DFT results

Formula & System & Method & Remark & Result \\
\hline
bare W(110) & reaction [C4H9S]* + MoCp2H2 → H* + [C4H9S]MoH(C5H5)2 (MoCp2H2 = bis(cyclopentadienyl)dihydridomolybdenum) at a full inhibitor layer of butanethiol (bound by BuSH → C4H9S* + ½ H2; 6.1 per nm²), less one molecule per cell,, 1.48 nm² cell, gas at 10 Pa & transition-state theory on rev-vdW-DF2//r2SCAN+rVV10 & not checked against measurements; from a constrained structure, not a true saddle; the reference layer relaxed to a lower form; the top may be a constrained point on the way into the layer; with estimated vibrations & log k (base 10, k in s⁻¹) for the surface reaction from the adsorbed state at 250 °C -18.8 \\
amorphous HfO2 with 6.7 OH per 100 Å² of surface & HfCl4 adsorbed on a full inhibitor layer of methanethiol (bound by MeSH + OH* → CH3S* + H2O; 3.3 per nm²), surface cell area 1.19 nm² & transition-state theory on rev-vdW-DF2//r2SCAN+rVV10 & not checked against measurements; one patch of a glass that a learned potential made; with estimated vibrations & Arrhenius E_des for intact molecular desorption at 250 °C 1.19 eV; log10 of the molecular desorption rate constant in s⁻¹ at 150 °C 3.5; log10 of the molecular desorption rate constant in s⁻¹ at 250 °C 6.2; log10 of the molecular desorption rate constant in s⁻¹ at 350 °C 8.0 \\